Calculated properties

Formula	Space group	Functional	Result
CrMoW6	Cmmm	DFT-r2SCAN	resistivity–mean free path product along the worst axis 11.3 ×10⁻¹⁶ Ω m²; current spin polarisation P -35 %
Ga3Pd2Ce	P6/mmm	DFT-r2SCAN	resistivity–mean free path product along the worst axis 16.8 ×10⁻¹⁶ Ω m²
TiCo3Al2	Cmmm	DFT-r2SCAN	resistivity–mean free path product along the worst axis 113 ×10⁻¹⁶ Ω m²
Nb2Co3Ir3	Pmmm	DFT-r2SCAN	resistivity–mean free path product along the worst axis 24.3 ×10⁻¹⁶ Ω m²
ZnCoCa2C	P4/mmm	DFT-r2SCAN	resistivity–mean free path product along the worst axis 30.8 ×10⁻¹⁶ Ω m²
Al3Ir4Mg	P4/mmm	DFT-r2SCAN	resistivity–mean free path product along the worst axis 17.1 ×10⁻¹⁶ Ω m²
Sr3Mg2Au4	C2/m	DFT-r2SCAN	resistivity–mean free path product along the worst axis 24.6 ×10⁻¹⁶ Ω m²
Ru3B	Cmcm	DFT-r2SCAN	resistivity–mean free path product along the worst axis 13.1 ×10⁻¹⁶ Ω m²
AgCo6P4	P-6m2	DFT-r2SCAN	resistivity–mean free path product along the worst axis 48.3 ×10⁻¹⁶ Ω m²
Ti6BBi2	P-62m	DFT-r2SCAN	resistivity–mean free path product along the worst axis 98.1 ×10⁻¹⁶ Ω m²
Rh4Sn3Ge	Pm	DFT-r2SCAN	resistivity–mean free path product along the worst axis 40.7 ×10⁻¹⁶ Ω m²
Pt7Rh4Mo	P-1	DFT-r2SCAN	resistivity–mean free path product along the worst axis 9.68 ×10⁻¹⁶ Ω m²
CoBe12	I4/mmm	DFT-r2SCAN	resistivity–mean free path product along the worst axis 20.7 ×10⁻¹⁶ Ω m²
FeCaB4	Cmmm	DFT-r2SCAN	resistivity–mean free path product along the worst axis 540 ×10⁻¹⁶ Ω m²
LaZrGe3	P63/mmc	DFT-r2SCAN	resistivity–mean free path product along the worst axis 32.3 ×10⁻¹⁶ Ω m²
NbNiO4	C2/m	r²SCAN+U	resistivity–mean free path product along the worst axis 270 ×10⁻¹⁶ Ω m²; current spin polarisation P 100 %
Pd4BaSbAs2	P4/mmm	DFT-r2SCAN	resistivity–mean free path product along the worst axis 22.4 ×10⁻¹⁶ Ω m²
MnZn2Al	P4/mmm	DFT-r2SCAN	resistivity–mean free path product along the worst axis 12.2 ×10⁻¹⁶ Ω m²; current spin polarisation P 43 %
CeNiGa	P-62m	DFT-r2SCAN	resistivity–mean free path product along the worst axis 51.4 ×10⁻¹⁶ Ω m²
Pd4Ni	I4/mmm	DFT-r2SCAN	resistivity–mean free path product along the worst axis 11.3 ×10⁻¹⁶ Ω m²; current spin polarisation P 15 %
Rh4VGe2	R-3m	DFT-r2SCAN	resistivity–mean free path product along the worst axis 42.4 ×10⁻¹⁶ Ω m²
Ga2AgSr2	C2/m	DFT-r2SCAN	resistivity–mean free path product along the worst axis 56.7 ×10⁻¹⁶ Ω m²
Ca5Si3	I4/mcm	DFT-r2SCAN	resistivity–mean free path product along the worst axis 162 ×10⁻¹⁶ Ω m²
SnGa4Pd3Sr2	P-4m2	DFT-r2SCAN	resistivity–mean free path product along the worst axis 55.0 ×10⁻¹⁶ Ω m²